First-principles data

Calculations on ZrHf₂Se₃Te₃ (No. 156) with r²SCAN+D3(BJ) yield a heat of formation of -1.28 eV per atom.